DFT results

| crystal | system | method | remark | C_Q(⁶⁹Ga) [MHz] | N↑ − N↓ in the atom's Voronoi cell [electrons] |
|---|---|---|---|---|---|
| wurtzite GaN | complex of gallium-site manganese and a fluorine interstitial defect, charge +2, spin 1/2, about Cs symmetry, nucleus: Ga with 4 N at 1.90 to 2.03 Å, 3.51 Å from the atom with the most spin | DD-PBE0 on HSE06 geometries | may be spin-contaminated | 60.4 | 0.000 |
| monoclinic Ga2O3 | complex of oxygen-site carbon and oxygen-site carbon, charge +1, spin 1/2, on the O site with 3 Ga at a mean 1.91 Å and the O site with 3 Ga at a mean 1.91 Å, about Ci symmetry, nucleus: Ga with 5 O at 1.94 to 2.11 Å and 1 C at 2.13 Å, 2.13 Å from the atom with the most spin, mean of 2 alike | DD-PBE0 on HSE06 geometries | - | -7.99 | 0.072 |